First-principles data

r²SCAN+rVV10 run on S1 Te7 W4 (P3m1, No. 156), Sb substitutional on Te (site 1 of 7), 1 in every 28 substituted finished: calculated energy gap between occupied and unoccupied states = 0.000 eV
HSE06 hybrid DFT run on S7 Y8 (I4/mmm, No. 139), neutral Y vacancy (site 1 of 3), 30-atom supercell finished: calculated energy gap between occupied and unoccupied states = 0.000 eV
HSE06 hybrid DFT run on Mn1 Na1 O4 (P21/c, No. 14), neutral O vacancy (site 4 of 4), 24-atom supercell finished: calculated energy gap between occupied and unoccupied states = 2.215 eV, total spin moment per cell = 2 μ_B, max. atomic spin moment ms = 0.826 μ_B
rVV10 run on Hf2 S10 Ti2 Zr1 (P3m1, No. 156), Cl substitutional on S (site 8 of 10), 1 in every 30 substituted finished: calculated energy gap between occupied and unoccupied states = 0.000 eV